Compound & Symmetry & System & Theory & Calculated Eg [eV] \\
\hline
Zr2CN & P4/mmm & (110) surface, 11.5 Å film & r2SCAN+SOC & 0.0 \\